Compound	Space group	Theory	Result
MgMnTe2	P-4m2	r2SCAN+rVV10	11 component of the elastic stiffness tensor in Voigt notation 60.1 GPa; 12 component of the elastic stiffness tensor in Voigt notation 25.7 GPa; 13 component of the elastic stiffness tensor in Voigt notation 35.5 GPa; 33 component of the elastic stiffness tensor in Voigt notation 50.7 GPa; 44 component of the elastic stiffness tensor in Voigt notation 17.3 GPa; 66 component of the elastic stiffness tensor in Voigt notation 7.8 GPa
ScZr2Zn2	Cmcm	DFT-r2SCAN	44 component of the elastic stiffness tensor in Voigt notation 22.1 GPa; 55 component of the elastic stiffness tensor in Voigt notation 58.8 GPa; 66 component of the elastic stiffness tensor in Voigt notation 50.5 GPa
IrCu2Zn	P4/mmm	DFT-r2SCAN	11 component of the elastic stiffness tensor in Voigt notation 245 GPa; 12 component of the elastic stiffness tensor in Voigt notation 191 GPa; 13 component of the elastic stiffness tensor in Voigt notation 165 GPa; 33 component of the elastic stiffness tensor in Voigt notation 253 GPa; 44 component of the elastic stiffness tensor in Voigt notation 112 GPa; 66 component of the elastic stiffness tensor in Voigt notation 118 GPa
monoclinic Ca2InBiSb	P21/m	r2SCAN+rVV10	44 component of the elastic stiffness tensor in Voigt notation 23.5 GPa; 55 component of the elastic stiffness tensor in Voigt notation 21.6 GPa; 66 component of the elastic stiffness tensor in Voigt notation 20.6 GPa; 15 component of the elastic stiffness tensor in Voigt notation -4.4 GPa; 25 component of the elastic stiffness tensor in Voigt notation 6.3 GPa; 35 component of the elastic stiffness tensor in Voigt notation -4.3 GPa